DFT results

| Compound | Symmetry | Method | Volume [Å³/atom] |
|---|---|---|---|
| tetragonal Sr2TiRuO6 | I4/m | PBE | 12 |
| orthorhombic TiSnO4 | Pmn2_1 | PBEsol | 11 |